We ran r2SCAN on the (Cu_i–Sn_Hf) defect complex in monoclinic hafnium oxide (P2_1/c, #14) (in the q = +3 charge state) (remark: such values missed their lab check, which had only other elements) and found that its initial-state Hf 4f binding-energy shift from the perfect crystal (one atom 2.4 Å from the defect's centre) is 0.71 eV, its initial-state Hf 4f binding-energy shift from the perfect crystal (one atom 2.7 Å from the defect's centre) is 0.85 eV and its initial-state Hf 4f binding-energy shift from the perfect crystal (one atom 3.8 Å from the defect's centre) is 0.72 eV.